Calculations on the (110) surface of ScPdCuSn in F-43m (6.8 Å film) with MVS yield a D(E) averaged from about 0.2 eV below to about 0.2 eV above E$_F$ of 0.643 states/eV per atom. Calculations on Ba$_2$InPPb in P2$_1$/m with PET-MAD-S 1.6 (machine-learned potential) yield a frequency of the lowest Γ-point optical mode (negative values denote imaginary frequencies) of 36.47 1/cm. With EAM (force field), we obtain for the (100) surface of Fe5Pt5Pd2 in C2/m (12.1 Å film) a surface formation energy of 2.44 J m⁻². Calculations on a (010) film of VHf3NbC5 (about 9 Å thick (on the ordered crystal's own axes)) with DFT-HSE06 yield an electron work function of 3.76 eV. With GW (G₀W₀@r²SCAN), we obtain for ordered CsKTe$_{0.25}$Se$_{0.75}$ in I4mm a calculated band gap E$_g$ of 3.61 eV. With DFT-HSE06, we obtain for the (110) surface of Rb2IrO2F4 in C2/m (20.7 Å film) a surface formation energy of 0.18 J m⁻². With PET-OMat-S (machine-learned potential), we obtain for the (001) surface of Hf2Nb2C3 in C2/m (16.0 Å film) a surface formation energy of 1.94 J m⁻². Calculations on CuTaZn$_2$ (110) in P4/mmm (7.9 Å film) with MS1 (remark: doubtful: it includes the strain energy of another functional's geometry) yield a surface formation energy of 1.89 J m⁻². Calculations on Bi$_{S}$ (site 2 of 3) in NaP$_2$S$_6$Sc in Fdd2 (1 in 24) with DFT (LDA) (remark: doubtful: it includes the strain energy of another functional's geometry) yield a ΔE$_{sub}$ of 2.74 eV. Calculations on Bi$_3$Sb$_5$Sc$_{10}$Te$_2$ in Amm2 with PET-OMat-S (machine-learned potential) yield an isotropic aggregate V$_S$ of 2.230 km/s and a Debye temperature derived from elastic moduli of 249.3 K. With DFT-HSE06, we obtain for Ru$_{Sn}$ in rhombohedral CdO$_3$Sn (1 in 8) a calculated gap between the highest occupied and lowest unoccupied levels of 1.252 eV, a total magnetic moment per cell of 2 Bohr magnetons and a largest local spin magnetic moment μ$_{spin}$ of 1.621 Bohr magnetons. Calculations on ordered In$_{0.5}$Ga$_{0.5}$P$_{0.25}$As$_{0.75}$ in Fmm2 with DFT-r2SCAN yield a lattice parameter a of 8.214 angstrom, a unit-cell parameter b of 8.239 angstrom and a unit-cell parameter c of 11.74 angstrom. With DFT-PBEsol, we obtain for GaIrSc in P-62m a volume per atom of 16.6 A^3/atom. Calculations on neutral V$_{Pd}$ (site 1 of 3) in InPd$_5$Sc$_6$ in C2/m (24-atom cell) with r²SCAN+SOC yield a D(E) averaged from about 0.4 eV below to about 0.4 eV above E$_F$ of 0.669 states/eV per atom. With DFT-PBEsol, we obtain for AgAuNi$_2$Sn$_4$ in C2/m a bulk modulus of 106 GPa. With rVV10, we obtain for neutral V$_{Mg}$ (8-fold site) in Mg$_3$Pd$_4$Sb in R-3m (32-atom cell) a D(E) averaged from about 0.4 eV below to about 0.4 eV above E$_F$ of 0.357 states/eV per atom. Calculations on I$_5$InTl$_4$ (010) in Immm (6.9 Å film) with DFT-HSE06 yield an E$_{vac}$ − E$_{VBM}$ of 5.51 eV. With DFT-r2SCAN, we obtain for Ba$_2$O$_6$RuZr in I4/mmm a D(E) averaged from about 0.4 eV below to about 0.4 eV above E$_F$ of 0.249 states/eV per atom, a spin polarisation of the electronic states near the Fermi level of -99.53 % and a largest local spin magnetic moment μ$_{spin}$ of 1.267 Bohr magnetons. With DFT-PBEsol, we obtain for neutral V$_{Sn}$ (site 1 of 2) in Pt$_2$Se$_{10}$Sn$_2$Ti in P3m1 (45-atom cell) a total magnetic moment per cell of 0.000 Bohr magnetons and a largest local spin magnetic moment μ$_{spin}$ of 0.000 Bohr magnetons. Calculations on a film, in (001) orientation, of GeHf (about 10 Å thick, with Ni for the outermost Ge) with DFT-PBEsol yield a D(E) averaged from about 0.2 eV below to about 0.2 eV above E$_F$ of 0.769 states/eV per atom. Calculations on the (001) surface of ScAgTe2 in P-421m (9.1 Å film) with DFT (LDA) (remark: doubtful: it includes the strain energy of another functional's geometry) yield a surface formation energy of 0.42 J m⁻². Calculations on AgAu$_2$Zn$_4$ (0001) in R-3m (20.7 Å film) with DFT-r2SCAN yield a calculated band gap E$_g$ of 0.00 eV. Calculations on GaNZr$_2$ in R-3m with r²SCAN+D3(BJ) yield a D(E) averaged from about 0.4 eV below to about 0.4 eV above E$_F$ of 0.355 states/eV per atom. With r²SCAN+SOC, we obtain for Ag$_2$AsSbSr (100) in P4/nmm (4.6 Å film) (remark: doubtful: it includes the strain energy of another functional's geometry) a surface formation energy of 0.57 J m⁻². With DFT-PBEsol, we obtain for AgCoTi$_4$ in P4/mmm a net magnetization of 0.06 μ_B/atom. Calculations on the (100) surface of Hg5S2Se2Te in I-4m2 (4.3 Å film) with DFT-PBEsol yield an E$_{vac}$ − E$_{VBM}$ of 5.08 eV. With DFT-HSE06, we obtain for ordered Cd$_{0.5}$Hg$_{0.5}$Te in Pnma a calculated minimum direct band gap of 1.009 eV. With DFT (LDA), we obtain for a neutral Si vacancy (site 1 of 8) in Zr2Ti5NiSi8 in Pm (32-atom cell) a D(E) averaged from about 0.4 eV below to about 0.4 eV above E$_F$ of 0.603 states/eV per atom. Calculations on Zn$_{Al}$ in Al$_3$Pt$_2$Y in P-3m1 (1 in 27) with optB88-vdW yield a D(E) averaged from about 0.4 eV below to about 0.4 eV above E$_F$ of 0.393 states/eV per atom. With DFT-PBEsol, we obtain for neutral V$_{Co}$ in Co$_2$FeNi$_4$Pt in P4mm (32-atom cell) a D(E) averaged from about 0.4 eV below to about 0.4 eV above E$_F$ of 1.141 states/eV per atom, a spin polarisation of the electronic states near the Fermi level of -46.67 %, a total magnetic moment per cell of 33.91 Bohr magnetons and a largest local spin magnetic moment μ$_{spin}$ of 2.838 Bohr magnetons. Calculations on neutral V$_{Zr}$ in As$_3$Zr$_4$ in I-43d (28-atom cell, Zr-rich) with PET-MAD-S 1.6 (machine-learned potential) yield a defect formation energy of 1.66 eV. Calculations on Cl$_2$Se$_{12}$Y$_{21}$ in P-1 (middle pair) with r²SCAN+rVV10 yield a D(E) averaged from about 0.4 eV below to about 0.4 eV above E$_F$ of 0.667 states/eV per atom and an energy of the pair relative to the two isolated defects of 0.075 eV.